Calculated properties

Task: estimate the DFT-r2SCAN result for In3Ga5P7As [Cm].
Answer: cell parameter a 27.13 angstrom, length of lattice vector b 3.975 angstrom and cell parameter along the c axis 6.911 angstrom

Task: estimate the DFT-HSE06 result for the (110) surface plane of SnK$_2$Br$_4$ [No. 12] (film 8.1 angstroms in thickness).
Answer: electron affinity χ 2.47 eV